{"compound": "cubic MgO2", "system": "+1% (110) biaxial strain", "method": "GGA-PBEsol", "strain energy [meV atom⁻¹]": 1.611, "mean in-plane normal stress in the tension-positive convention [GPa]": 2.720}
{"compound": "Sr2ScTaO6", "space_group": "P4/mmm", "system": "under +5.4% shear between [110] and [001]", "method": "PET-OMat-S+D3(BJ) (machine-learned potential)", "strain energy [meV atom⁻¹]": 8.531, "shear stress τ [GPa]": 3.816}
{"compound": "Rb3Ca2Cl7", "space_group": "I4/mmm", "system": "-1% biaxial strain in the (110) plane", "method": "PET-MAD-S 1.6 (machine-learned potential)", "strain energy [meV atom⁻¹]": 0.783, "mean in-plane normal stress in the tension-positive convention [GPa]": -0.386}
{"compound": "MnP-type IrSi", "space_group": "Pnma", "system": "+6.75% shear strain between [100] and [010]", "method": "MACE-MPA-0 (machine-learned potential)", "strain energy [meV atom⁻¹]": 21.36, "shear stress τ [GPa]": 6.811}
{"compound": "Al2SnO5", "space_group": "P-1", "system": "(001) plane strained biaxially by +1.6%, remaining dimensions unchanged", "method": "SevenNet-l3i5 (machine-learned potential)", "strain energy [meV atom⁻¹]": 4.961, "mean in-plane normal stress in the tension-positive convention [GPa]": 4.379}
{"compound": "Li2NiTiS4", "space_group": "P2/m", "system": "ε_[001] = -1%, uniaxial", "method": "PET-OMat-S (machine-learned potential)", "strain energy [meV atom⁻¹]": 0.379, "tension-positive uniaxial stress [GPa]": -0.710}
{"compound": "In4As3Sb", "space_group": "Cm", "system": "(001) plane strained biaxially by +2%, remaining dimensions unchanged", "method": "LDA", "strain energy [meV atom⁻¹]": 8.820, "mean in-plane normal stress in the tension-positive convention [GPa]": 2.295}
{"compound": "SnSi4Ge5", "space_group": "Cm", "system": "ε_[001] = -3%, uniaxial", "method": "SevenNet-0 (machine-learned potential)", "strain energy [meV atom⁻¹]": 4.863, "tension-positive uniaxial stress [GPa]": -2.259}
{"compound": "Sn2Si3Ge5", "space_group": "I-4m2", "system": "[110] axis strained by -2.4%, remaining dimensions unchanged", "method": "GGA-PBEsol", "strain energy [meV atom⁻¹]": 5.132, "tension-positive uniaxial stress [GPa]": -2.740}
{"compound": "zinc-blende AlAs", "space_group": "F-43m", "system": "+2.25% (001) biaxial strain", "method": "PBEsol+D3", "strain energy [meV atom⁻¹]": 7.204, "mean in-plane normal stress in the tension-positive convention [GPa]": 2.219}
{"compound": "InTe", "space_group": "P63/mmc", "system": "-3.6% (0001) biaxial strain", "method": "PBE+D3(BJ)", "strain energy [meV atom⁻¹]": 19.19, "mean in-plane normal stress in the tension-positive convention [GPa]": -2.514}
{"compound": "InGa4AlN6", "space_group": "Cm", "system": "ε_[100] = +2%, uniaxial", "method": "LDA", "strain energy [meV atom⁻¹]": 3.662, "tension-positive uniaxial stress [GPa]": 5.216}
{"compound": "RuCo5Cu", "space_group": "P-6m2", "system": "under +3.6% shear between [0001] and [1-100]", "method": "SevenNet-l3i5 (machine-learned potential)", "strain energy [meV atom⁻¹]": 3.138, "shear stress τ [GPa]": 2.353}
{"compound": "defect chalcopyrite CdGa2Te4", "space_group": "I-4", "system": "+1.2% (001) biaxial strain", "method": "GGA-PBEsol", "strain energy [meV atom⁻¹]": 0.906, "mean in-plane normal stress in the tension-positive convention [GPa]": 0.410}
{"compound": "Cs3ZnCl5", "space_group": "I4/mcm", "system": "ε_[110] = +3%, uniaxial", "method": "GGA-PBEsol", "strain energy [meV atom⁻¹]": 1.318, "tension-positive uniaxial stress [GPa]": 0.481}
{"compound": "GeSb2SeTe3", "system": "sheet, +1% biaxial strain in its plane", "method": "GGA-PBEsol", "strain energy [meV atom⁻¹]": 1.429, "average in-plane stress σ_2D (+ tensile, − compressive) [N/m]": 1.117}